First-principles data

- tungsten (110) surface with an ordered (2×1) oxygen adlayer in three-fold hollows at half-monolayer coverage, MoCl5 adsorbed on a full inhibitor layer of (dimethylamino)trimethylsilane (bound by SiMe3(NMe2) → SiC3H9* + C2H6N*; 1.2 per nm²), less one molecule per cell,, simulation cell cross-section 1.70 nm²: transition-state theory on optB88-vdW//r2SCAN+rVV10 (remark: not checked against measurements; with estimated vibrations) Arrhenius parameter E_a of molecular desorption at 400 °C 2.91 eV, log10 of the molecular desorption rate constant in s⁻¹ at 250 °C -10.5, log10 of the molecular desorption rate constant in s⁻¹ at 400 °C -4.2, log10 of the molecular desorption rate constant in s⁻¹ at 550 °C -0.2
- amorphous HfO2 with 6.7×10¹⁴ OH/cm², trimethylindium adsorbed on a full inhibitor layer of aniline (bound by aniline + OH* → C6H6N* + H2O; 4.2 per nm²), simulation cell cross-section 1.19 nm²: transition-state theory on ωB97M-V//r2SCAN+rVV10 (remark: not checked against measurements; one patch of a glass that a learned potential made; with estimated vibrations) Arrhenius parameter E_a of molecular desorption at 250 °C 0.61 eV, log10 of the molecular desorption rate constant in s⁻¹ at 150 °C 9.0, log10 of the molecular desorption rate constant in s⁻¹ at 250 °C 10.4, log10 of the molecular desorption rate constant in s⁻¹ at 350 °C 11.4